| crystal | symmetry | system | functional | remark | result |
|---|---|---|---|---|---|
| Cd3SiO5 | P4/nmm | temperature: 300 | Boltzmann equation in PET-MAD, on a structure that the potential relaxed and DFT didn't | - | mean width of the phonons, as a share of their frequency, at 300 K by the Boltzmann equation in a learned potential 11.45 % |
| Zr5N2 | C2/c | - | r2SCAN | - | density 6.62 g/cm³; energy above competing phases 17 meV/atom; cohesive energy 6.60 eV/atom; states at Fermi level 0.58 per eV per atom |
| Ag2HgSiSe2S2 | Pmn21 | - | HSE06 | - | computed band gap 1.10 eV |
| SnV3O9 | Cc | - | HSE06 | - | free path beyond which half of the heat is carried at 300 K by the Boltzmann equation in HSE06 3.4 nm; share of the heat-carrying phonons' scattering that is by four-phonon collisions at 300 K by the Boltzmann equation in HSE06 45.9 %; rise in the lattice thermal conductivity in HSE06 at 300 K with one isotope of each element 0.04 % |
| Gd3AsS2 | P-3m1 | gap: HSE06, wavelength: 193, period: 100, width: 30, height: 150 | an index that was given by hand | with an index that was given by hand | wire-grid extinction ratio at 193 nm 18.8 dB; wire-grid transmittance at 193 nm 32 %; film's refractive index n at 193 nm 1.49; film's extinction coefficient k at 193 nm 2.40 |
| GaSiS3 | P-31m | - | r2SCAN+rVV10 | - | shear modulus 21 GPa; Young's modulus 54 GPa |
| Cu2AlSe3 | Cc | - | r2SCAN | - | free path beyond which half of the heat is carried at 300 K by the Boltzmann equation in r2SCAN 150.2 nm; share of the heat-carrying phonons' scattering that is by four-phonon collisions at 300 K by the Boltzmann equation in r2SCAN 14.7 % |
| Mg3WN4 | Pmn21 | - | r2SCAN's bands fitted to HSE06's (with spin-orbit coupling) | - | band gap of the bands used, in HSE06 with spin-orbit coupling 4.80 eV |